Computed values

Crystal, Symmetry, Case, measured, Method, Remark, Result
Ti2WSi6, -, "(100)-cut slab, ~8 Å thick ({001} of the parent tetragonal lattice)", -, r2SCAN meta-GGA, -, density of states within about 0.2 eV of the Fermi level 0.443 states/eV per atom
WMoGe2Si2, -, "(100)-cut slab, roughly 8 angstroms thick, using the ordered phase's crystallographic axes, outermost germanium atoms replaced by hafnium", -, LDA (VWN), -, density of states within about 0.2 eV of the Fermi level 0.668 states/eV per atom
titanium monosilicide (TiSi), -, "(100)-cut slab, thickness ~7 Å, Zr replacing the outermost Ti atoms", -, DFT (PBEsol), -, density of states within about 0.2 eV of the Fermi level 0.536 states/eV per atom
Fe2Mn, "P-3m1, no. 164", -, -, PW91, not the ground state, density of states within about 0.2 eV of the Fermi level 1.639 states/eV per atom; mean Fermi velocity 2.932 10⁵ m/s; largest spin moment on one atom 0.000 μB
TiPdSi2, "Pmn21, no. 31", "(100) face, 5.9 Å slab", -, DFT (PBEsol), -, density of states within about 0.2 eV of the Fermi level 0.663 states/eV per atom
ZrTiBr2, P3m1, "sheet, 2 layers", -, DFT-LDA, -, density of states within about 0.2 eV of the Fermi level 0.605 states/eV per atom
rock salt hafnium mononitride, "Fm-3m, no. 225", "(001) face, 9.0 Å slab", -, RPBE, -, density of states within about 0.2 eV of the Fermi level 0.420 states/eV per atom
Cu2SnBi, P-6m2, "(11-20) surface, 8.5 Å film", -, MS2, doubtful, density of states within about 0.2 eV of the Fermi level 0.353 states/eV per atom
TiGeSi, "Fdd2, no. 43", -, -, WC, -, density of states within about 0.2 eV of the Fermi level 0.354 states/eV per atom
fcc gold, -, "(111) face, 4.7 Å slab", -, r2SCAN meta-GGA, doubtful, density of states within about 0.2 eV of the Fermi level 0.280 states/eV per atom
CoNi2Si6, "P-3m1, no. 164", "(10-10) face, 9.8 Å slab", -, vdW-DF, doubtful, density of states within about 0.2 eV of the Fermi level 0.290 states/eV per atom
rock-salt TaC, Fm-3m, "(001) surface, 9.0 Å film", -, DFT-LDA, -, density of states within about 0.2 eV of the Fermi level 0.304 states/eV per atom
Ga2NP, "R3m, no. 160", -, -, r2SCAN meta-GGA, -, density of states within about 0.2 eV of the Fermi level 0.060 states/eV per atom
hcp ruthenium metal, -, "(0001) face, 17.0 Å slab", -, LDA (VWN), -, density of states within about 0.2 eV of the Fermi level 0.970 states/eV per atom
LiAuSn2, P-3m1, "(10-10) surface, 15.0 Å film", -, DFT (PBEsol), -, density of states within about 0.2 eV of the Fermi level 0.443 states/eV per atom
YAuSn, "P63mc, no. 186", -, -, DFT (PBE), -, density of states within about 0.2 eV of the Fermi level 0.147 states/eV per atom
tungsten diphosphide (WP2), "C2/m, no. 12", "(100) face, 14.8 Å slab", -, vdW-DF2, -, density of states within about 0.2 eV of the Fermi level 0.416 states/eV per atom
Ni2GaSb, Pmn21, -, -, DFT (PBE), -, density of states within about 0.2 eV of the Fermi level 0.319 states/eV per atom
CsCl-type cobalt monoaluminide, -, "(110) face, 10.0 Å slab", -, DFT (PBE), -, density of states within about 0.2 eV of the Fermi level 0.595 states/eV per atom
Cu2TlS2, "I4/mmm, no. 139", "(101) face, 10.7 Å slab", -, WC, -, density of states within about 0.2 eV of the Fermi level 0.513 states/eV per atom
TiSi2, -, "(010) film, about 8 Å thick", -, DFT (PBE), -, density of states within about 0.2 eV of the Fermi level 0.527 states/eV per atom
fluorite-type ScH2, Fm-3m, "(110) surface, 5.0 Å film", -, DFT (PBEsol), -, density of states within about 0.2 eV of the Fermi level 0.424 states/eV per atom
radium (Ra), -, "(110)-cut slab, thickness ~11 Å, Hf replacing the outermost Ra atoms", -, DFT-LDA, -, density of states within about 0.2 eV of the Fermi level 2.168 states/eV per atom
TiVSi4, "P21/m, no. 11", "(010) face, 3.6 Å slab", -, DFT (PBE), -, density of states within about 0.2 eV of the Fermi level 0.559 states/eV per atom
AuInSn2, -, "(110)-cut slab, roughly 7 angstroms thick, using the ordered phase's crystallographic axes, outermost indium atoms replaced by silver", -, r2SCAN meta-GGA, doubtful, density of states within about 0.2 eV of the Fermi level 0.454 states/eV per atom
BaTaS3, -, "(10-10)-cut slab, thickness ~12 Å, O replacing the outermost S atoms", -, DFT (PBE), doubtful, density of states within about 0.2 eV of the Fermi level 0.254 states/eV per atom
δ′-niobium mononitride, -, "(10-10) face, 7.5 Å slab", -, r2SCAN meta-GGA, -, density of states within about 0.2 eV of the Fermi level 0.457 states/eV per atom
CoSBr, Pmmn, "sheet, 1 layer", -, rVV10, -, density of states within about 0.2 eV of the Fermi level 0.312 states/eV per atom
alpha′-CoFe, -, "(110) face, 11.9 Å slab", -, DFT (PBEsol), -, density of states within about 0.2 eV of the Fermi level 0.662 states/eV per atom; spin polarisation near the Fermi level -50.03 %; largest spin moment on one atom 2.837 μB
HfTiSi4, P2/c, "(001) surface, 12.2 Å film", -, DFT (PBE), -, density of states within about 0.2 eV of the Fermi level 0.491 states/eV per atom
rutile-type molybdenum(IV) oxide, -, -, -, revPBE, -, density of states within about 0.2 eV of the Fermi level 0.297 states/eV per atom
PbO-type iron monotelluride, -, -, "ordered moment 2.3 μB (for Fe, approximate)", r2SCAN meta-GGA, -, density of states within about 0.2 eV of the Fermi level 0.543 states/eV per atom; mean Fermi velocity 4.334 10⁵ m/s; spin polarisation near the Fermi level 31.57 %; largest spin moment on one atom 2.536 μB